HSE06 run on Cs2AuCuTeSe (space group C2/m), 2 + 2 superlattice finished: mean nearest-neighbour (NN) distance of selenium for a coordination number of 2 = 2.377 Å, mean nearest-neighbour (NN) distance of tellurium for a coordination number of 2 = 2.536 Å